Computed values

Q: What does r²SCAN give for MnCoGe (P6_3/mmc) (remark: doubtful)?
A: The orbital magnetic moment of the most magnetic element is 0.006 μB.

Task: estimate the r²SCAN result for AlB2-type chromium diboride (remark: doubtful).
Answer: orbital magnetic moment of the most magnetic element -0.014 μB

Task: estimate the r²SCAN result for MnB2 (manganese diboride) (P6/mmm) (remark: not the ground state; doubtful).
Answer: orbital magnetic moment of the most magnetic element -0.008 μB